{"formula": "orthorhombic NbRuIrCo", "sg": "Pmmm, orthorhombic", "xc": "DFT-HSE06", "electronic density of states near the Fermi level (within about 0.2 eV) [states/eV per atom]": 0.467, "⟨v_F⟩ [10⁵ m/s]": 5.956, "Hill-averaged shear modulus G_H [GPa]": 178.4, "E_VRH [GPa]": 448.1, "Hill-averaged Poisson ratio": 0.256, "isotropic aggregate V_P [km s⁻¹]": 6.310}